DFT results

According to G0W0 from r2SCAN, monoclinic Y₂P₄O₁₃ in C2/c has a calculated excess of the least direct gap over the band gap by G0W0, before the exciton of 0.02 eV.
According to G0W0 from r2SCAN, trigonal LiGeSbTe₃ in P3m1 has a calculated excess of the least direct gap over the band gap by G0W0, before the exciton of 0.07 eV.
At the G0W0 from r2SCAN level, O1-NiO2 in P-3m1 shows a calculated excess of the least direct gap over the band gap by G0W0, before the exciton of 0.23 eV.
According to G0W0 from r2SCAN, tetragonal Ba₃In₂O₅Cl₂ in I4/mmm has a calculated excess of the least direct gap over the band gap by G0W0, before the exciton of 0.86 eV.